DFT results

When a P substitutional on N (site 1 of 4) in ordered In0.25Al0.75N in P21, monoclinic (1 of 16 replaced) is calculated with PET-OMat-S (machine-learned potential), the substitutional energy is 2.64 eV.
When the (11-20) facet of FeIr2Pd in R-3m, rhombohedral (film 4.0 angstroms in thickness) is calculated with PBEsol+DMFT, the max. long-lived d moment (PM state) is 2.443 Bohr magnetons and the instantaneous d-shell moment (maximum over sites) is 2.751 Bohr magnetons.
We ran LDA on the (100) facet of Mo2Sb3 in C2/m, monoclinic (film 5.9 angstroms in thickness) and found that its work function is 5.13 eV.
We ran r²SCAN on BIn3P4 in Pmm2, orthorhombic and found that its electron effective mass m* is 0.30 m_0.
When a N substitutional on As in Al4As2PSb in Amm2, orthorhombic (1 of 12 replaced) is calculated with r²SCAN, the substitutional energy is 0.23 eV.
When a Ru substitutional on Ti in orthorhombic BaO3Ti (1 of 6 replaced) is calculated with LDA, the computed largest gap near EF is 0.886 eV and the computed energy of the lowest unoccupied state relative to the highest occupied state is 0.000 eV. Experiment gives undoped BaO3Ti (tetragonal, P4mm) a band gap of 3.3 eV.
We ran r²SCAN on CaLa3Te4 in P63/mmc, hexagonal and found that its lattice parameter a is 4.526 Å and its c lattice constant is 30.73 Å.
We ran GGA-PBEsol on the (100) facet of MoTa3 in Pmma, orthorhombic (film 9.2 angstroms in thickness) and found that its surface energy per unit area is 2.73 J/m².
We ran r2SCAN+D3(BJ)-ATM on Ti substituting for Hf in tetragonal SrHfO3 in I4/mcm (1 in 6) and found that its substitutional energy is 1.13 eV.
We ran GGA-PBEsol on FeNi3PdZr in R3m, rhombohedral and found that its DOS near EF (about ±0.4 eV) is 1.023 states/eV per atom, its spin polarization near the Fermi level is -56.18 % and its maximum local spin moment is 2.820 Bohr magnetons.
When the (11-20) facet of Co2PtTe6 in P-31m, trigonal (film 6.7 angstroms in thickness) is calculated with PBEsol+DMFT, the max. long-lived d moment (PM state) is 0.296 Bohr magnetons, the instantaneous d-shell moment (maximum over sites) is 1.416 Bohr magnetons and the quasiparticle mass renormalization is 1.268.
We ran GGA-PBEsol on a neutral Sb-on-Se antisite defect (site 2 of 2) in In4SbSe3 in I4/mmm, tetragonal (32 atoms per supercell) and found that its DOS near EF (about ±0.4 eV) is 0.311 states/eV per atom.
We ran WC on BaO5PbSr2 in P-42m, tetragonal (remark: doubtful: it includes the strain energy of another functional's geometry) and found that its formation energy from the elements is -2.17 eV per atom.
When S substituting for Br (site 1 of 2) in KTlPb2Br6 in R3 (1 in 18) is calculated with r2SCAN+rVV10, the net spin magnetisation per cell is 1 Bohr magnetons and the maximum local spin moment is 0.390 Bohr magnetons.
We ran r²SCAN on a Mg substitutional on In (site 1 of 3) in Al3GaIn3P7 in R3m, rhombohedral (1 of 9 replaced) and found that its substitutional energy is 0.20 eV.
We ran OFR2 on a Cd substitutional on Tl in F3MgTl in Pm-3m, cubic (1 of 8 replaced) and found that its computed largest gap near EF is 2.030 eV and its computed energy of the lowest unoccupied state relative to the highest occupied state is 0.494 eV.
When PSb3Sn2Zn2 in C2, monoclinic is calculated with PET-OMAD-S (machine-learned potential), the formation energy from the elements is -0.05 eV per atom.
We ran SOGGA on a neutral Te self-interstitial in ordered HfSe1.75Te0.25 in P3m1, trigonal (36-atom simulation cell, with respect to the elemental phases) (remark: doubtful: it includes the strain energy of another functional's geometry) and found that its E_f is 1.65 eV.
When the (11-20) facet of BaGeIn in P3m1, trigonal (film 11.4 angstroms in thickness) is calculated with GGA-PBEsol, the DOS near EF (about ±0.2 eV) is 0.521 states/eV per atom.
When Ni2In3Sn in Pn-3m is calculated with SevenNet-l3i5 (machine-learned potential), the mean atomic volume is 20.1 A^3/atom.
We ran PBEsol+D3(BJ) on the (100) facet of CaCu2GeS4 in I-42m, tetragonal (film 14.5 angstroms in thickness) and found that its electron affinity χ is 3.86 eV.
When Mg3Au in P63cm is calculated with HSE, the formation energy from the elements is -0.42 eV per atom.
We ran GGA-PBEsol on a (10-10)-oriented slab of Cu2LaMg (approximately 8 Å thick) and found that its DOS near EF (about ±0.2 eV) is 0.727 states/eV per atom.
When the (11-20) facet of CGe5Si4 in R3m, rhombohedral (film 5.7 angstroms in thickness) is calculated with GGA-PBEsol, the computed band gap Eg is 0.00 eV.